According to ωB97M-V/SMD//B3LYP-D4 with 12 explicit outer waters and a learned potential's vibrations, the aqueous conversion of [Ba(C2O4)(H2O)8] (capped square antiprismatic, singlet, ligand bound by 1 carboxyl O) to [Ba(C2O4)(H2O)7] (dodecahedral, singlet, ligand bound by 1 carboxyl O) (balanced by liquid water; ligand, in any protonation state: oxalate) (remark: not checked against measurements; unsure by about 10 kJ/mol) has a standard ΔG at 25 °C of 12.0 kJ mol⁻¹.
According to rev-vdW-DF2//r²SCAN+rVV10, the reaction O-SiH2(NHtBu)* + iPrOH → O-SiH2(OiPr)* + tBuNH2 (co-reactant's ligand exchange; following O-H* + SiH2(NHtBu)2 → O-SiH2(NHtBu)* + tBuNH2; the grafted Si is bonded to one O of the surface) on hydroxylated α-cristobalite SiO$_2$(101) (single silanols, 4.9 OH/nm²) (1.63 nm² supercell) (remark: r2SCAN+rVV10 missed its lab check on barriers; a higher saddle may lie on the way) has a ΔE‡ relative to the adsorbed reactants of 0.68 eV and a saddle-point energy relative to the reactant asymptote of -0.16 eV.
According to rev-vdW-DF2, outward diffusion of F at the Sc-terminated ScSi(010) surface (axes c < a < b, 1.7 F atoms/nm², from its most stable site up to 2.15 Å deep to that on the surface) (remark: not checked against measurements; run without spin, though it may be magnetic; metastable, as a structure with a displaced host atom lies lower; a lower minimum on the inner side makes the barrier from there higher; the saddle leads to a state with a displaced host atom) has a zero-point-exclusive overall barrier height of 0.23 eV, a ΔE$_{ZPE}$ (transition state minus initial state) of -0.01 eV and a prefactor of the rate constant at 300 °C of 5.6e+12 s⁻¹.
According to r²SCAN on HSE06 geometries, V$_\text{N}$–Si$_\text{B}$ in cubic boron nitride (charge +1, spin 1/2, about Cs symmetry, nucleus: B with 3 N at 1.52 to 1.55 Å, with the most spin, mean of 2 alike) has a ¹¹B nuclear quadrupole coupling eQV_zz/h of 0.77 MHz and a spin density integrated over the atom's Voronoi cell of 0.293 electrons.
According to r²SCAN molecular dynamics, the recoil ejection of HfF5 from the surface of rearranged form of amorphous HfO2 with F, then modified (O replaced by 2 F: 5.0 per nm²) (recoil of 7.741 eV along the outward normal given to the entire HfF$_5$ group with the ligands it shares with neighbours, 2 Hf–F and 4 F–Hf surface bonds, Hf 1.82 Å beneath the top atom, cell area 1.19 nm², 0 K, one trajectory) (remark: may be off, as the trajectory didn't conserve energy well; a learned potential made the glass) has an increase in potential energy at t = 23.04 fs of 1.54 eV, an increase in potential energy at t = 53.04 fs of 2.92 eV, an increase in potential energy at t = 89.04 fs of 4.47 eV, an increase in potential energy at t = 140.04 fs of 5.38 eV, an increase in potential energy at t = 212.04 fs of 5.11 eV and an increase in potential energy at t = 314.03 fs of 5.41 eV.
According to DFT (LDA), Y,W-codoped polar orthorhombic HfO$_2$ (Pca2₁) with 12.5% Y and 6.25% W on the cation sites (fully relaxed, one Hf$_{26}$Y$_4$W$_2$O$_{64}$ SQS, lowest unconstrained polarization switching pathway found for 32 f.u.) (remark: not checked against measurements; the saddle is unconfirmed; its saddle is one of uniform reversal) has a polarization switching barrier of 34.2 meV per formula unit.
According to r²SCAN ΔSCF on r²SCAN+rVV10 geometries, a C atom (bonded to 3 H and N; one of 2 alike) of intact adsorbed (3-dimethylaminopropyl)dimethylindium on bare (111)-oriented copper surface (θ = 1.14 nm⁻²) (remark: not checked against measurements; partly dissociated, with a bond stretched by over 18%; at best metastable, as a reacted form is lower) has a core-level C 1s binding-energy shift (relative to C bonded to 3 H and N in gaseous InMe2(dmp), after adding the adsorbate-free surface's work function) of -1.53 eV, an initial-state part of the C 1s shift (relative to C bonded to 3 H and N in gaseous InMe2(dmp), after adding the adsorbate-free surface's work function) of 0.59 eV and a final-state (screening) part of the C 1s shift (relative to C bonded to 3 H and N in gaseous InMe2(dmp), after adding the adsorbate-free surface's work function) of -2.12 eV.
At the RPBE level, W diffusion along the fcc Ir Σ3[1-10](111) STGB (remark: the same calculation in r2SCAN missed its lab check) shows a ΔE for moving the solute from its most stable bulk Ir site to the segregation site (negative = downhill) of -0.07 eV.
At the PBEsol on HSE06 geometries level, Rh$_\text{Ga}$ in β-gallium oxide (charge +1, spin 1/2, on the Ga site with 6 O at a mean 2.00 Å, about Cs symmetry, nucleus: Ga with 4 O at 1.82 to 1.88 Å, 3.36 Å from the atom with the most spin, mean of 2 alike) shows a spin density integrated over the atom's Voronoi cell of 0.000 electrons.
At the rev-vdW-DF2 on r²SCAN+rVV10 geometries level, single Hf adatom on suspended monolayer 1H (trigonal prismatic) MoS$_2$ with one Mo site occupied by Re (remark: not checked against measurements; a lower state that displaces an atom of the sheet isn't counted) shows a barrier to cross the sheet from its most stable binding site of 2.28 eV.
According to DFT-r2SCAN, an O atom (bonded to 2 In and 1 Ga; 2.61 Å from the defect) at an O vacancy (charge 0; the missing O was bonded to 1 In and 2 Ga; nearest metals Ga at 1.5 Å, In at 1.6 Å, Ga at 2.6 Å, Ga at 3.3 Å and In at 3.4 Å) in amorphous ternary oxide containing indium and gallium in a mole ratio of 1 to 1 (remark: such values missed their lab check; a learned potential made the glass) has a ¹⁷O quadrupole coupling constant (C_Q) of 4.54 MHz and an electric field gradient asymmetry parameter of 0.60.
At the r²SCAN molecular dynamics level, the recoil ejection of OH from the surface of hydroxylated MgO(111), with 13.1 bridging OH per nm² (0.91 nm² cell, 0 K, one simulation of a 6.9 eV kick along the outward normal to the whole OH unit, which is anchored by 3 O-Mg bonds and whose O sits 0.96 Å below the top atom) (remark: the fragment may still share charge with the slab where its flight was stopped) shows an out-of-plane translational kinetic energy of the OH group at time 54.31 fs of 2.20 eV.
At the DFT-r2SCAN level, an O atom (bonded to 3 In; 2.98 Å from the defect) at an O vacancy holding two H (charge 0; as two H on metals; the missing O was bonded to 3 In; nearest metals In at 2.0 Å, In at 2.3 Å, In at 2.5 Å, Zn at 2.9 Å and In at 3.4 Å) in amorphous ternary oxide containing indium and zinc in a mole ratio of 5 to 1 (remark: not checked against measurements; a learned potential made the glass; with the core hole its sign may differ) shows an O 1s binding energy shift in the initial-state approximation, relative to the O mean in the pristine film of -0.27 eV and an O 1s BE shift (initial state only, same atom, defective minus pristine) of -0.17 eV.
According to PBEsol on rescaled r²SCAN geometries, the N-N pair (interstitial N) in Co (space group Fm-3m) (108-site supercell, 3.66 Å apart, sharing 1 host neighbour, each N beside 6 Co) (remark: not checked against measurements) has an E$_b$ (positive if bound) of -0.160 eV.
At the dielectric-dependent range-separated hybrid r²SCAN level, the Al-adatom defect on free-standing monolayer SnSe in the puckered phase (remark: one charge is never the lowest in HSE06 (negative U); such values missed their lab check) shows a (0/+) thermodynamic transition level above the valence band edge of 1.53 eV, a (0/+) thermodynamic transition level below the conduction band edge of 0.66 eV, a (+1/0) charge transition level relative to the vacuum level of -3.56 eV, a (−/0) thermodynamic transition level above the valence band edge of 1.45 eV, a (−/0) thermodynamic transition level below the conduction band edge of 0.74 eV and a (0/-1) charge transition level relative to the vacuum level of -3.63 eV.
At the r²SCAN+rVV10//rev-vdW-DF2 level, adsorbed Al(CH$_3$)$_2$Cl → adsorbed Al(CH$_3$)$_2$ + adsorbed Cl on Al/Ni-terminated NiAl(110) bearing 1.2 iPr-amd ligands per nm² (1.64 nm² cell, iPr-amd: N,N'-diisopropylacetamidinate) (remark: the same calculation in rev-vdW-DF2 missed its lab check on clean surfaces' barriers; the clean surface's cell may differ in width) shows a ΔE$_{TS}$ relative to the clean surface (gas-phase reference for both) of 0.33 eV.
At the r²SCAN+rVV10 level, a C atom (in a molecule with no bond to the surface; bonded to 3 H and C; one of 3 alike) of intact adsorbed (3-aminopropyl)triethoxysilane on β-Si3N4(0001) with 6.0 NH2 and 6.0 NH per nm² (coverage 0.67 per nm²) shows a length of the C–H bond of 1.09 angstrom, a d_C-C of 1.51 angstrom and a vertical distance above the highest heavy atom of the adsorbate-free surface of 2.8 angstrom.
At the DFT-HSE06 level, Ni$_\text{Ti}$ in anatase (titanium dioxide) (net magnetization 0 μB (q = 0), 1 μB (q = -1)) (remark: the same atoms are lower as another defect) shows an offset ΔQ of the potential energy curve minima for charge states 0 and -1 of 1.36 amu^½ Å and a maximum displacement of any atom between the q = 0 and q = -1 geometries of 0.10 angstrom.
At the HSE06 at r²SCAN's lattice level, C$_\text{Si}$–B$_\text{Si}$ in beta-silicon carbide (3C polytype, charge 0, Cs symmetry, local vibrational mode: the 3rd highest of 6, mostly of atoms other than the defect's C and B, in a phonon gap) (remark: its lab check passed, but had no case like this) shows a harmonic vibrational frequency of 714 cm-1.
According to LDA on PBEsol geometries, amorphous Ti30Si45O25 (melt-quenched) (remark: its elements have begun to separate, so it may depend on the cell's size; a learned potential made the glass) has an electronic density of states at the Fermi energy of 0.45 states/(eV atom).
According to transition-state theory with Eckart tunneling on CCSD(T)//ωB97X-D3(BJ), the formation of Cu(SiF$_2$I) from CuI and SiF$_2$ via gas-phase insertion (remark: the same calculation in ωB97M-V missed its lab check on rates; in ωB97M-V at 300 °C it's limited by collisions, so only an upper bound; part of the path wasn't followed, so the barrier may be higher; overstated, as the saddle lies below the reactants; may be far slower at low pressure; its basis overbinds saddles with such heavy atoms, so the barrier is probably too low) has a decadic logarithm of the reaction rate constant in cm³ per molecule per second at 100 °C in the high-pressure limit of -9.5, a decadic logarithm of the reaction rate constant in cm³ per molecule per second at 200 °C in the high-pressure limit of -9.4, a decadic logarithm of the reaction rate constant in cm³ per molecule per second at 300 °C in the high-pressure limit of -9.4 and a decadic logarithm of the reaction rate constant in cm³ per molecule per second at 400 °C in the high-pressure limit of -9.4.
At the DFT (LDA) level, Pca2₁ Hf$_{0.25}$Zr$_{0.75}$O$_2$ with 3.12% Sr on cation sites, compensated by vacancies on 1.56% of O sites (zero stress, one Zr$_{24}$Hf$_7$SrO$_{63}$ SQS supercell, coherent switching, oxygen moving across the cation planes, Pbcm pathway) (remark: not checked against measurements) shows a polarization switching barrier of 136.6 meV per formula unit, a total energy change on polarization reversal with the dopant configuration frozen of 0.2 meV per formula unit and a half of the polarisation reversal 2P_s along the c-axis of 64.7 μC cm⁻².
At the DFT (LDA) level, Ruddlesden-Popper Sr4Ti3O10 with 2 La for Sr and 2 Na for Sr in 2 formula units (lowest arrangement found, stress-free, space group Pc, the ideal Ruddlesden-Popper cell's axes a ≤ b, single domain at 0 K and fixed strain) (remark: the same calculation in r2SCAN+rVV10 missed its lab check; the Ruddlesden-Popper cell can't hold tilts that may lower it; the cell is polar, so this may be a frozen ferroelectric's response; its symmetry isn't settled) shows a static relative permittivity ε$_r$ (lowest principal value) of 20.6, a principal static dielectric constant ε$_2$ (ε$_1$ ≤ ε$_2$ ≤ ε$_3$) of 79.4 and a largest principal static dielectric constant of 100.
At the rev-vdW-DF2 level, a single Ga_Si substitutional defect in the first atomic layer of tetragonal MoSi$_2$(110) with mixed Mo/Si termination shows a height of the gallium atom over the uppermost atoms of the pristine surface of 0.21 angstrom, an off-centre displacement of the gallium atom of 0.21 angstrom, a distance between Ga and the closest Si atom of 2.56 angstrom, a distance between Ga and the closest Mo atom of 2.70 angstrom, a net Bader charge of Ga of 0.10 e and a largest atomic displacement in the host lattice of 0.07 angstrom.
At the RPBE//rev-vdW-DF2 level, OOH adsorbed on Ru(0001) precovered with hexafluoroacetylacetonate at 1.3 per nm² (1.59 nm² cell, hfac: hexafluoroacetylacetonate) (remark: the same calculation in rev-vdW-DF2 missed its lab check on clean surfaces) shows a formation energy relative to H$_2$O(g) and H$_2$(g) of 3.19 eV.
According to LC-ωPBE + transition-state theory with a kT/h prefactor, a Ge dangling bond bonded to two Si atoms and one Ge atom near the interface between SiO$_2$ and fully relaxed Si$_{0.75}$Ge$_{0.25}$(001) (0.9 Å into the Si0.75Ge0.25 from interface 1, total charge 0, reaction: Ge• + H2O → Ge-OH + H) (remark: one path at one site in one model; the released atom ends up bonded, not free; an end point may not be fully relaxed; not checked against measurements) has a log10 of the ZPE-corrected forward rate constant in s⁻¹ at 125 °C of 3.6, a log10 of the ZPE-corrected forward rate constant in s⁻¹ at 400 °C of 7.6, a log10 k$_r$ (s⁻¹, ZPE-corrected, T = 125 °C) of 2.9 and a log10 k$_r$ (s⁻¹, ZPE-corrected, T = 400 °C) of 7.2.
According to DFT-HSE06, interstitial Si in MgZn7Se8 (space group F-43m) (an ordered alloy) (remark: a lower state may be missing; the guest may have taken a host atom's site; a further charge may be stable; this method missed its lab check) has a highest stable charge state of 4 e.
According to optB88-vdW on rev-vdW-DF2 geometries, an ordered monolayer of the aminosilane C12H29NSi (O-H* + R-SiMe2(NMe2) → O-SiMe2R* + HNMe2, R = octyl) on Si(111), with one OH on each top Si atom (3.13 molecules/nm², 2 per cell) (remark: not checked against measurements; includes a rearrangement of the surface) has a per-molecule reaction energy ΔE$_r$ (from the uncoated surface and gaseous reactant, ΔE$_r$ < 0 favorable) of -1.24 eV.
According to PBEsol ΔSCF on r²SCAN+rVV10 geometries, a C atom (in C4H10O2Si; bonded to 3 H and C; one of 2 alike) of the adsorbed product of the step O-H* + O-Si(OEt)3* → (O)2Si(OEt)2* + EtOH (earlier: Si(OEt)4 binds at O-H and loses OEt as EtOH) on hydroxylated α-Al$_2$O$_3$(0001) (15.3 bridging OH/nm²) (θ = 0.73 nm⁻²) (remark: its lab check passed, but had no case like this; the product may have lower forms) has a BE(C 1s) relative to E$_{vac}$ of the surface prior to adsorption (single-line experimental calibration) of 289.41 eV.
At the LAK with a full core hole on r²SCAN geometries level, an O atom (neighbours Ga at 1.85 Å (which has 4 O), Ga at 1.97 Å (5 O), In at 2.07 Å (4 O)) in amorphous ternary oxide containing indium and gallium in a mole ratio of 1 to 5 (defect-free, melt-quenched sample 7, broadened by 1 eV, energy scale aligned to the experimental peak of ZnO) (remark: such values missed their lab check; a learned potential made the glass) shows an O K-edge XANES onset energy at σ = 0.25 Mb of 531.57 eV, an O K-edge absorption centroid position in the 528–548 eV window of 538.53 eV, an E$_{peak}$ (O K-edge XAS, peak 1 of 2) of 534.7 eV and a position of the 2nd of 2 oxygen K-edge absorption peaks of 539.0 eV.
According to RPBE//rev-vdW-DF2, the reaction CH3N(CH2)CH2CH2N* → CH2N(CH2)CH2CH2N* + H* on Al-terminated Ni2Al3(10-11) (remark: not checked against measurements) has an energy of reaction with all species adsorbed separately of -0.08 eV.
According to r²SCAN with a full core hole, an O atom (neighbours Ga at 1.90 Å (which has 5 O), Ga at 1.91 Å (4 O), In at 2.25 Å (6 O), In at 2.43 Å (6 O); 3.97 Å from the defect) at an O vacancy (charge +2; the missing O was bonded to 1 In and 2 Ga; nearest metals Ga at 2.1 Å, In at 2.4 Å, Ga at 2.6 Å, In at 3.3 Å and In at 3.3 Å) in amorphous ternary oxide containing indium and gallium in a mole ratio of 2 to 1 (remark: such values missed their lab check; a learned potential made the glass) has an O K-edge XAS onset shift vs. the same atom in the defect-free structure of 0.31 eV and a defect-induced shift of the same atom's O K-edge absorption centroid of 0.04 eV.